Computed values

| crystal | symmetry | case | functional | result |
|---|---|---|---|---|
| β-nickel niobate | - | - | r2SCAN+U | incompressibility 169 GPa |
| TiW5Ru3Sn | P4/nmm | - | DFT-r2SCAN | total magnetic moment per atom 0.00 Bohr magnetons per atom |
| tetragonal Bi4BaRbCs2O12 | #123 | - | r2SCAN+rVV10 | shear modulus 83 GPa; elastic modulus (E) 201 GPa |
| cubic copper hafnium sulfide CuHf4S8 | #216 | - | r2SCAN+rVV10 | spectral width of the transparent region above the lowest plasmon frequency 0.49 eV; width of the photon-energy range with indefinite permittivity 0.00 eV; chroma 12; perceptual lightness L* 66; a* (CIE 1976 L*a*b*) -11; CIE 1976 colour parameter b* 4 |
| tetragonal hafnium aluminum silicide Hf2Al5Si | #115 | - | DFT-r2SCAN | resistivity–mean free path product 28.3 10⁻¹⁶ Ω m²; ρλ along the best axis 24.7 10⁻¹⁶ Ω m²; ρ0λ along the worst transport axis 40.1 10⁻¹⁶ Ω m²; spin polarization of the current (negative for minority spin) 0.00 % |
| hexagonal Zr-Mo-Al compound Zr2Mo3Al | #194 | - | DFT-r2SCAN | incompressibility 173 GPa |
| tetragonal zinc gallium tin arsenide ZnGa2SnAs4 | #82 | (100) slab | DFT-r2SCAN | surface formation energy 0.87 J/m2 |
| orthorhombic thallium nickel manganese oxide Tl2NiMnO6 | #73 | - | r2SCAN+U, averaged at 300 K | average hole effective mass 2.99 mₑ |
| Zn(OH)2·H2O | Cc | - | DFT-r2SCAN | optical permittivity ε_opt 2.52; frequency of the softest optical mode at the Brillouin-zone center 111 cm^-1; frequency of the highest optical mode at the Γ point (LO–TO splitting included) 3459 cm^-1; mean polar phonon frequency 212 cm^-1 |
| tetragonal mercury aluminum telluride HgAl2Te4 | #82 | - | HSEsol, of the electrons alone, at long wavelengths | double refraction 0.047; refraction index 2.831 |
| orthorhombic palladium platinum sulfide PdPtS2 | #53 | - | DFT-r2SCAN | volumetric mass density 8.09 g/cc; energy relative to competing phases 2 meV atom⁻¹; cohesive energy (E_coh) 4.43 eV atom⁻¹ |
| BeB2N2 | R-3m | - | DFT-r2SCAN | heat of formation -0.54 eV atom⁻¹ |
| CsKIn2Sb8 | P2 | (10-1) surface | r2SCAN+rVV10 | surface formation energy 0.41 J/m2 |
| cubic Ba-Sr-Hg-Sn compound BaSrHgSn | #216 | - | r2SCAN's bands fitted to HSE06's (with spin-orbit coupling) | band-gap energy of the bands employed, from HSE06 with spin-orbit coupling (SOC) 0.22 eV |
| cubic CdBa4Sb3O12 | #229 | (321) slab | DFT-PBEsol | surface formation energy 0.83 J/m2 |
| CaGdTiTaO7 | Imma | - | Meep, on r2SCAN with the gap of HSE06 | extinction ratio of the wire-grid polariser at a wavelength of 193 nm 34.8 dB |